Calculated properties

[r2SCAN+U+rVV10] VSn₂O₆ (No. 31): formation energy = -2.1 eV/atom
[DFT-r2SCAN] MoPdBa₂Te₄ (No. 1): formation energy = -1.2 eV/atom
[vdW-DF-cx] KSbTeSe (No. 57): formation energy = -0.6 eV/atom
[DFT-r2SCAN] Ba3HfO5 (C2/m): formation energy = -3.1 eV/atom
[DFT-r2SCAN] CuSr₄O₅ (No. 131): formation energy = -2.6 eV/atom
[DFT-r2SCAN] Cu₃YO₃ (No. 167): formation energy = -1.6 eV/atom
[DFT-r2SCAN] Nd₂Tb₄O₁₀ (No. 12): formation energy = -3.5 eV/atom
[DFT-r2SCAN] Mo₅N₆ (No. 182): formation energy = -0.6 eV/atom
[r2SCAN+rVV10] ZnSnSb₂ (zinc tin antimonide) (No. 156): formation energy = 0.0 eV/atom
[DFT-r2SCAN] OsSb₂O₆ (No. 15): formation energy = -1.3 eV/atom
[DFT-r2SCAN] Ga₃C (No. 5): formation energy = 0.1 eV/atom
[DFT-r2SCAN] LaGaO₃ (lanthanum gallium oxide) (No. 11): formation energy = -2.7 eV/atom
[DFT-r2SCAN] NbPdO₄ (No. 14): formation energy = -1.9 eV/atom
[DFT-r2SCAN] Mo₆In₅O₁₉ (No. 150): formation energy = -2.0 eV/atom
[DFT-r2SCAN] Mn₄Si₃ (No. 220): formation energy = -0.2 eV/atom
[optB86b-vdW] CO2 (I-42d): formation energy = -1.0 eV/atom
[DFT-r2SCAN] Ga₂CrV₄Ti (No. 132): formation energy = -0.2 eV/atom
[r2SCAN+rVV10] AlHg₃CuO₅ (No. 1): formation energy = -1.2 eV/atom
[DFT-r2SCAN] Hf₂GaO₄ (No. 7): formation energy = -3.2 eV/atom
[HSE06+D3] MgGeO₆H₆ (No. 148): formation energy = -1.5 eV/atom
[DFT-r2SCAN] TiScSi (No. 129): formation energy = -0.7 eV/atom
[r2SCAN+U] CuCrO₄ (cupric chromate) (No. 15): formation energy = -1.4 eV/atom
[DFT-r2SCAN] HfMo2O6 (P21/c): formation energy = -2.6 eV/atom
[r2SCAN+rVV10] NbO₂ (niobium(IV) oxide) (No. 14): formation energy = -2.8 eV/atom [lab value: NbO2 (I41/a): formation enthalpy -194 kcal/mol, or -2.8 eV/atom (298 K)]
[DFT-r2SCAN] HfNb3BiS (P4mm): formation energy = -0.6 eV/atom
[r2SCAN+U] SrCo2GeO6 (P21/c): formation energy = -1.8 eV/atom
[r2SCAN+rVV10] Ge2Te (Ama2): formation energy = 0.0 eV/atom
[DFT-r2SCAN] Cs2PtI4Cl2 (P42/mnm): formation energy = -1.1 eV/atom
[r2SCAN+rVV10] VNiTeS₃ (No. 10): formation energy = -0.7 eV/atom
[r2SCAN+rVV10] FeTa3N6 (R-3): formation energy = -1.0 eV/atom
[DFT-HSE06] Ta₂ZrO₆ (No. 14): formation energy = -3.0 eV/atom
[r2SCAN+rVV10] CsTaS3 (Cmc21): formation energy = -1.4 eV/atom